compound; space group; system; functional; remark; result
wurtzite AlN; P63mc; Y on Al's site next to a vacancy of N, charge 0, spin 1/2, about Cs symmetry, nucleus: N with 4 Al at 1.87 to 1.90 Å, 3.68 Å from the atom with the most spin, mean of 2 alike; PBEsol on HSE06 geometries; the sign means little, as η is near 1; e²Qq/h (¹⁴N) -0.13 MHz
BN; F-43m; Be on B's site next to interstitial H, charge -1, spin 1/2, about C3v symmetry, nucleus: N with 4 B at 1.55 to 1.57 Å, 3.19 Å from the atom with the most spin, mean of 3 alike; r²SCAN on HSE06 geometries; this charge is never the stable one; "e²Qq/h (¹⁴N) -0.29 MHz; spin density integrated over the atom's Voronoi cell 0.008 electrons"